Calculated properties

Within r2SCAN with HSE06 band edges, the point defect N$_{O}$ in KNb$_3$O$_8$ (space group Cmcm, orthorhombic) (Wyckoff 4c, x = 0, y = 0.28, z = 0.25, in the chemical potential limit that most favors the defect) is found to have a formation energy at the VBM for charge state +1 of 2.00 eV, a formation energy at the VBM for charge state 0 of 3.09 eV and a formation energy at the VBM for charge state -1 of 4.64 eV.
The point defect Se$_{As}$ in Ba$_2$Sr$_3$As$_4$ (space group P2$_1$/c, monoclinic) (4e (0.4, 0.53, 0.68), under optimal growth conditions for forming this defect) was studied in r2SCAN+rVV10 with HSE06 band edges (remark: further charges may be stable), where its formation energy at the VBM for charge state +1 equals -0.45 eV.
Within r2SCAN+rVV10 with HSE06 band edges, the point defect V$_{In}$ in wurtzite InSb (at the allowed chemical potentials that minimize its formation energy) (remark: further charges may be stable) is found to have a formation energy at the VBM for charge state +1 of 2.10 eV, a formation energy at the VBM for charge state -1 of 2.51 eV and a formation energy at the VBM for charge state -2 of 2.64 eV.
Within r2SCAN with HSE06 band edges, the point defect Mg$_{Ga}$ in Ag$_2$Ga$_2$TeS$_3$ (space group C2, monoclinic) (at the allowed chemical potentials that minimize its formation energy) is found to have a formation energy at the VBM for charge state 0 of 1.63 eV and a formation energy at the VBM for charge state -1 of 1.72 eV.
The point defect S$_{O}$ in AuOF (space group R-3, rhombohedral) (μ$_i$ fixed by the host's decomposition phases) was studied in r2SCAN with HSE06 band edges, where its formation energy at the VBM for charge state +1 equals 3.90 eV and its formation energy at the VBM for charge state 0 equals 4.16 eV.
The point defect H$_{i}$ in AgBiSCl$_2$ (space group Cmcm, orthorhombic) (at the allowed chemical potentials that minimize its formation energy) was studied in r2SCAN with HSE06 band edges, where its formation energy at the VBM for charge state +1 equals 0.19 eV, its formation energy at the VBM for charge state 0 equals 1.63 eV and its formation energy at the VBM for charge state -1 equals 3.30 eV.
Al on Ge's site in Sr2GeSe4 (space group Ama2) (in the growth that favours it most) was studied in r2SCAN+rVV10 with HSE06 band edges, where its formation energy at the VBM for charge state +1 equals 1.10 eV, its formation energy at the VBM for charge state 0 equals 1.16 eV and its formation energy at the VBM for charge state -1 equals 1.83 eV.
The point defect V$_{O}$ in HfSiO$_4$ (space group I4$_1$/amd, tetragonal) (at the allowed chemical potentials that minimize its formation energy) was studied in r2SCAN with HSE06 band edges (remark: further charges may be stable), where its formation energy at the VBM for charge state +2 equals -4.36 eV, its formation energy at the VBM for charge state +1 equals -1.54 eV and its formation energy at the VBM for charge state 0 equals 1.53 eV.
O vacancy in Ba4Ti3O10 (space group Fmm2) (site 8c at 0 0.07 0.52, in the growth that favours it most) was studied in r2SCAN with HSE06 band edges (remark: further charges may be stable), where its formation energy at the VBM for charge state +2 equals -6.54 eV and its formation energy at the VBM for charge state +1 equals -3.26 eV.
Within r2SCAN with HSE06 band edges, the point defect V$_{Sr}$ in Sr$_2$TeF$_2$ (space group I4/mmm, tetragonal) (at the allowed chemical potentials that minimize its formation energy) (remark: further charges may be stable) is found to have a formation energy at the VBM for charge state -1 of 1.86 eV and a formation energy at the VBM for charge state -2 of 2.68 eV.
H vacancy in K2(OH)Br (space group P21/m) (in the growth that favours it most) was studied in r2SCAN with HSE06 band edges (remark: further charges may be stable), where its formation energy at the VBM for charge state 0 equals 0.75 eV and its formation energy at the VBM for charge state -1 equals 4.20 eV.
Within r2SCAN with HSE06 band edges, Sr on Ag's site in La2Ag2O2TeSe (space group P4mm) (in the growth that favours it most) (remark: further charges may be stable) is found to have a formation energy at the VBM for charge state +1 of 1.57 eV and a formation energy at the VBM for charge state -1 of 5.21 eV.